First-principles data

Within PBEsol on HSE06 geometries, C on O's site next to Sr on Zr's site in monoclinic ZrO2 (space group P21/c) (charge -1, spin 1/2, on the O site with 3 Zr at a mean 2.09 Å, about C1 symmetry, nucleus: O with 1 C at 1.44 Å and 3 Zr at 2.22 to 2.25 Å, 1.44 Å from the atom with the most spin) is found to have an isotropic part of the ¹⁷O hyperfine tensor of -4.26 MHz, a ¹⁷O anisotropic hfi parameter (A∥ − a)/2 of -12.3 MHz, an e²qQ/h for ¹⁷O of -6.38 MHz and a Voronoi spin population of the atom of 0.079 electrons. Within DD-PBE0 on HSE06 geometries, the zirconium-vacancy pair (Zr<sub>Hf</sub>–V<sub>O</sub>) in hafnium oxide (HfO<sub>2</sub>) (space group #29) (charge +1, spin 1/2, on the O site with 3 Hf at a mean 2.10 Å, about C1 symmetry, nucleus: O with 3 Hf at 2.05 to 2.14 Å, 3.2 Å from the atom with the most spin) (remark: the electron may be partly the host's own) is found to have an isotropic part of the ¹⁷O hyperfine tensor of -12.2 MHz, a ¹⁷O anisotropic hfi parameter (A∥ − a)/2 of -3.84 MHz, an e²qQ/h for ¹⁷O of 1.30 MHz and a Voronoi spin population of the atom of 0.047 electrons. The strontium-strontium pair (Sr<sub>Hf</sub>–Sr<sub>Hf</sub>) in ordered Hf<sub>0.5</sub>Zr<sub>0.5</sub>O<sub>2</sub> (space group #7) (polar orthorhombic phase, Hf and Zr in alternate (001) planes, charge -1, spin 1/2, about C1 symmetry, nucleus: O with 1 O at 2.06 Å, 2 Hf at 2.16 to 2.28 Å and 2 Zr at 2.16 to 2.38 Å, 2.06 Å from the atom with the most spin) was studied in hybrid DFT (HSE06) (remark: this charge is never the stable one), where its isotropic part of the ¹⁷O hyperfine tensor equals -79.1 MHz, its ¹⁷O anisotropic hfi parameter (A∥ − a)/2 equals -60.7 MHz, its e²qQ/h for ¹⁷O equals -5.70 MHz, its quadrupolar asymmetry parameter η<sub>Q</sub> equals 0.23, its Voronoi spin population of the atom equals 0.368 electrons and its PAW-sphere s spin population of the atom equals 0.012 electrons. Within hybrid DFT (HSE06), sodium at the aluminum position in alpha-alumina (charge +1, spin 3/2, about C3 symmetry, nucleus: O with 3 Al at 1.86 to 1.96 Å and 1 Na at 2.12 Å, with the most spin, mean of 3 alike) (remark: the ground state is unsure) is found to have an isotropic part of the ¹⁷O hyperfine tensor of -16.7 MHz, a ¹⁷O anisotropic hfi parameter (A∥ − a)/2 of -33.6 MHz, an e²qQ/h for ¹⁷O of -10.4 MHz, a quadrupolar asymmetry parameter η<sub>Q</sub> of 0.22, a Voronoi spin population of the atom of 0.618 electrons and a PAW-sphere s spin population of the atom of 0.011 electrons. Bismuth at the yttrium position in cubic yttrium oxide (charge -1, spin 1/2, on the Y site with 6 O at a mean 2.28 Å, about C3 symmetry, nucleus: O with 4 Y at 2.25 to 2.32 Å, 5.69 Å from the atom with the most spin, mean of 3 alike) was studied in hybrid DFT (HSE06) (remark: this charge is never the stable one), where its isotropic part of the ¹⁷O hyperfine tensor equals -1.31 MHz, its ¹⁷O anisotropic hfi parameter (A∥ − a)/2 equals -0.29 MHz, its e²qQ/h for ¹⁷O equals -0.84 MHz, its quadrupolar asymmetry parameter η<sub>Q</sub> equals 0.46, its Voronoi spin population of the atom equals 0.001 electrons and its atomic p spin population ρ<sub>p</sub> (PAW sphere) equals 0.001 electrons.